Calculated properties

Within DFT-r2SCAN, FePtF₆ (No. 148) is found to have an atomic volume of 12.8 Å³/atom.
BaSr2O3 (Immm) was studied in DFT-PBEsol, where its atomic volume equals 19.0 Å³/atom.
Within DFT (LDA), rock-salt magnesium selenide (ε_[001] = +3.6%, uniaxial) is found to have an atomic volume of 20.0 Å³/atom.
Nb₄B₂SnSe (No. 187) was studied in DFT-PBEsol, where its atomic volume equals 15.4 Å³/atom.
Within DFT-HSE06, LiHfPtAl (No. 216) is found to have an atomic volume of 15.4 Å³/atom.
Within DFT-r2SCAN, BaLaAg₂Zn₂ (No. 164) is found to have an atomic volume of 26.4 Å³/atom.
NiAgBi2 (P-3m1) was studied in HSEsol, where its atomic volume equals 21.7 Å³/atom.
AlBN₂ (No. 8) (+0.75% (001) biaxial strain) was studied in rev-vdW-DF2, where its atomic volume equals 9.2 Å³/atom.